Formula; System; Theory; Conduction-band effective mass [m_e]
c-BN; -0.5% biaxial strain in the (111) plane; non-SCC DFTB (tight binding); 0.52